a rhombohedral B (101̄1)/cubic InAs (111)A stack was studied in r²SCAN+rVV10 with HSE06 band edges, where its VBO (B relative to InAs) equals 0.28 eV and its CBO (B relative to InAs) equals 2.04 eV.
Within r²SCAN+rVV10 with HSE06 band edges, a tetragonal CaO₂ (001)/cubic InP (110) stack is found to have a VBO (CaO₂ relative to InP) of -1.54 eV and a CBO (CaO₂ relative to InP) of 2.19 eV.
Fm-3m SrSe(100) on P21 HfZrO4(001) [ferroelectric hafnia (100)] was studied in r²SCAN+rVV10 with HSE06 band edges, where its VBO (SrSe relative to HfZrO₄) equals 2.42 eV and its CBO (SrSe relative to HfZrO₄) equals -0.36 eV.
a cubic GaSb (110)/tetragonal AlInAs₂ (100) [zincblende (110)] stack, lattice match 3 was studied in HSE06 hybrid DFT (remark: this method missed its lab check), where its VBO (GaSb relative to AlInAs₂) equals 0.84 eV and its CBO (GaSb relative to AlInAs₂) equals 0.08 eV.